Calculated properties

bare TiC(100), ordered monolayer of the thiol C8H18S (R-SH → RS* + ½ H2, R = octyl), 4.29 molecules per nm², 2 per cell
functional: r²SCAN+rVV10 on rev-vdW-DF2 geometries
remark: not checked against measurements
SAM formation energy per molecule vs the unfunctionalized surface and gas-phase precursor (negative if exothermic): -1.32 eV
substrate workfunction (WF) before SAM deposition: 4.55 eV

clean Ni(111), ordered monolayer of the amine C12H27N (R-NH2 → RNH2*, R = dodecyl), 5.5 molecules per nm², 2 per cell
functional: BEEF-vdW on rev-vdW-DF2 geometries
remark: not checked against measurements
SAM formation energy per molecule vs the unfunctionalized surface and gas-phase precursor (negative if exothermic): -1.04 eV
substrate workfunction (WF) before SAM deposition: 5.28 eV

bare AlN(10-10), ordered monolayer of the thiol C11H24OS (R-SH → RS* + H*, R = 11-hydroxyundecyl, H* on a surface anion), 3.24 molecules per nm², 1 per cell
functional: optB88-vdW on rev-vdW-DF2 geometries
remark: not checked against measurements
SAM formation energy per molecule vs the unfunctionalized surface and gas-phase precursor (negative if exothermic): -4.29 eV

clean Ir(111), ordered monolayer of the sulfonic acid C12H26O3S (R-SO3H → RSO3* + ½ H2, R = dodecyl), 5.24 molecules per nm², 1 per cell
functional: BEEF-vdW on rev-vdW-DF2 geometries
remark: not checked against measurements; a thicker slab probably binds a little more strongly
SAM formation energy per molecule vs the unfunctionalized surface and gas-phase precursor (negative if exothermic): -0.92 eV

4H-SiC(0001) slab whose top Si atoms each carry one OH, ordered monolayer of the silanetriol C6H7F9O3Si (O-H* + R-Si(OH)3 → O-Si(OH)2R* + H2O, R = 1H,1H,2H,2H-perfluorohexyl), 3.05 molecules per nm², 1 per cell
functional: optB88-vdW on rev-vdW-DF2 geometries
remark: not checked against measurements; on the hexagonally stacked one of this polytype's two terraces; the silanes aren't cross-linked
SAM formation energy per molecule vs the unfunctionalized surface and gas-phase precursor (negative if exothermic): -1.38 eV

bare Al(111), ordered monolayer of the amine C18H39N (R-NH2 → RNH2*, R = octadecyl), 4.84 molecules per nm², 1 per cell
functional: optB88-vdW on rev-vdW-DF2 geometries
remark: not checked against measurements; a thicker slab binds a little more weakly
SAM formation energy per molecule vs the unfunctionalized surface and gas-phase precursor (negative if exothermic): -2.65 eV

clean TiN(100) surface, ordered monolayer of the phosphonic acid C12H24F3O3P (R-PO(OH)2 → RPO3H* + ½ H2, R = 12,12,12-trifluorododecyl), 3.2 molecules per nm², 2 per cell
functional: BEEF-vdW on rev-vdW-DF2 geometries
remark: not checked against measurements
SAM formation energy per molecule vs the unfunctionalized surface and gas-phase precursor (negative if exothermic): -3.44 eV
substrate workfunction (WF) before SAM deposition: 3.14 eV

pristine (11̄02) face of the α polymorph of Al₂O₃, ordered monolayer of the sulfonic acid C8H18O3S (R-SO3H → RSO3* + H*, R = octyl, H* on a surface anion), 2.74 molecules per nm², 2 per cell
functional: BEEF-vdW on rev-vdW-DF2 geometries
remark: not checked against measurements
SAM formation energy per molecule vs the unfunctionalized surface and gas-phase precursor (negative if exothermic): -3.49 eV

bare TiO₂(110) in the rutile structure, ordered monolayer of the phosphonic acid C11H23O3P (R-PO(OH)2 → RPO3H* + H*, R = undec-10-enyl, H* on a surface anion), 2.61 molecules per nm², 1 per cell
functional: optB88-vdW on rev-vdW-DF2 geometries
remark: not checked against measurements; sensitive to the slab's thickness
SAM formation energy per molecule vs the unfunctionalized surface and gas-phase precursor (negative if exothermic): -3.87 eV

bare tetragonal SrTiO3(001), SrO-ended, ordered monolayer of the sulfonic acid C6H6O3S (R-SO3H → RSO3* + H*, R = phenyl, H* on a surface anion), 2.2 molecules per nm², 2 per cell
functional: optB88-vdW on rev-vdW-DF2 geometries
remark: not checked against measurements
SAM formation energy per molecule vs the unfunctionalized surface and gas-phase precursor (negative if exothermic): -3.46 eV

Ge(100)-(2×1), with one H on each dimer atom, ordered monolayer of the alkene C14H12 (Ge-H* + R-CH=CH2 → Ge-CH2CH2R*, R = biphenyl-4-yl), 3.13 molecules per nm², 2 per cell
functional: r²SCAN+rVV10 on rev-vdW-DF2 geometries
remark: not checked against measurements
SAM formation energy per molecule vs the unfunctionalized surface and gas-phase precursor (negative if exothermic): -1.91 eV

clean GaN(101̄0) surface, ordered monolayer of the sulfonic acid C4H10O3S (R-SO3H → RSO3* + H*, R = butyl, H* on a surface anion), 4.06 molecules per nm², 2 per cell
functional: r²SCAN+rVV10 on rev-vdW-DF2 geometries
remark: not checked against measurements
SAM formation energy per molecule vs the unfunctionalized surface and gas-phase precursor (negative if exothermic): -4.01 eV

clean Au(111), ordered monolayer of the sulfonic acid C4H10O3S (R-SO3H → RSO3* + ½ H2, R = butyl), 3.43 molecules per nm², 1 per cell
functional: BEEF-vdW on rev-vdW-DF2 geometries
remark: not checked against measurements; without the herringbone reconstruction
SAM formation energy per molecule vs the unfunctionalized surface and gas-phase precursor (negative if exothermic): 0.04 eV
substrate workfunction (WF) before SAM deposition: 5.35 eV

clean (1̄11) surface of monoclinic HfO₂, ordered monolayer of the phosphonic acid C7H9O3P (R-PO(OH)2 → RPO3H* + H*, R = benzyl, H* on a surface anion), 2.29 molecules per nm², 1 per cell
functional: rev-vdW-DF2
remark: not checked against measurements; protons moved, so the layer isn't quite the equation's product
SAM formation energy per molecule vs the unfunctionalized surface and gas-phase precursor (negative if exothermic): -4.04 eV
SAM formation energy per area vs the unfunctionalized surface and gas-phase precursor (favorable when negative): -9.3 eV/nm²

theta-TaN(0001) terminated by Ta, ordered monolayer of the thiol C18H38S (R-SH → RS* + ½ H2, R = octadecyl), 3.84 molecules per nm², 2 per cell
functional: optB88-vdW on rev-vdW-DF2 geometries
remark: not checked against measurements; the uncoated surface has a lower, rebuilt form
SAM formation energy per molecule vs the unfunctionalized surface and gas-phase precursor (negative if exothermic): -4.95 eV

bare Ta(110), ordered monolayer of the carboxylic acid C12H24O2 (R-COOH → RCOO* + ½ H2, R = undecyl), 4.35 molecules per nm², 1 per cell
functional: optB88-vdW on rev-vdW-DF2 geometries
remark: not checked against measurements; a carboxylate has bent over, and binds through its carbon too
SAM formation energy per molecule vs the unfunctionalized surface and gas-phase precursor (negative if exothermic): -4.52 eV

clean RuO₂(110) surface, ordered monolayer of the carboxylic acid C19H38O2 (R-COOH → RCOO* + H*, R = octadecyl, H* on a surface anion), 2.55 molecules per nm², 1 per cell
functional: optB88-vdW on rev-vdW-DF2 geometries
remark: not checked against measurements; r2SCAN+rVV10's magnetism here may be an artefact; without spin, though the layer may be magnetic
SAM formation energy per molecule vs the unfunctionalized surface and gas-phase precursor (negative if exothermic): -4.76 eV

adsorbate-free wurtzite-structure ZnO(101̄0), ordered monolayer of the carboxylic acid C7H5F9O2 (R-COOH → RCOO* + H*, R = 1H,1H,2H,2H-perfluorohexyl, H* on a surface anion), 2.39 molecules per nm², 2 per cell
functional: rev-vdW-DF2
remark: not checked against measurements
SAM formation energy per molecule vs the unfunctionalized surface and gas-phase precursor (negative if exothermic): -2.77 eV
SAM formation energy per area vs the unfunctionalized surface and gas-phase precursor (favorable when negative): -6.6 eV/nm²

clean Pt(111), ordered monolayer of the alcohol C4H10O (R-OH → RO* + ½ H2, R = butyl), 3.75 molecules per nm², 1 per cell
functional: optB88-vdW on rev-vdW-DF2 geometries
remark: not checked against measurements
SAM formation energy per molecule vs the unfunctionalized surface and gas-phase precursor (negative if exothermic): -0.08 eV

bare rutile GeO2(110), ordered monolayer of the carboxylic acid C9H18O2 (R-COOH → RCOO* + H*, R = octyl, H* on a surface anion), 4.2 molecules per nm², 3 per cell
functional: r²SCAN+rVV10 on rev-vdW-DF2 geometries
remark: not checked against measurements; sensitive to the slab's thickness; protons moved, so the layer isn't quite the equation's product
SAM formation energy per molecule vs the unfunctionalized surface and gas-phase precursor (negative if exothermic): -2.64 eV

clean Rh(111), ordered monolayer of C6H6O (R-OH → RO* + ½ H2, R = phenyl), 3.22 molecules per nm², 1 per cell
functional: BEEF-vdW on rev-vdW-DF2 geometries
remark: not checked against measurements
SAM formation energy per molecule vs the unfunctionalized surface and gas-phase precursor (negative if exothermic): -0.25 eV
substrate workfunction (WF) before SAM deposition: 5.37 eV

clean ZrN(100) surface, ordered monolayer of the amine C4H11N (R-NH2 → RNH2*, R = butyl), 3.82 molecules per nm², 2 per cell
functional: optB88-vdW on rev-vdW-DF2 geometries
remark: not checked against measurements
SAM formation energy per molecule vs the unfunctionalized surface and gas-phase precursor (negative if exothermic): -1.39 eV

bare β-Mo2N(001), ordered monolayer of the thiol C6H6S (R-SH → RS* + ½ H2, R = phenyl), 3.69 molecules per nm², 2 per cell
functional: BEEF-vdW on rev-vdW-DF2 geometries
remark: not checked against measurements; r2SCAN+rVV10's magnetism here may be an artefact; the uncoated surface has a lower, rebuilt form; a ring has leant over, and binds through its carbons
SAM formation energy per molecule vs the unfunctionalized surface and gas-phase precursor (negative if exothermic): -1.77 eV

clean Nb(110), ordered monolayer of the thiol C18H38S (R-SH → RS* + ½ H2, R = octadecyl), 4.34 molecules per nm², 1 per cell
functional: optB88-vdW on rev-vdW-DF2 geometries
remark: not checked against measurements
SAM formation energy per molecule vs the unfunctionalized surface and gas-phase precursor (negative if exothermic): -4.72 eV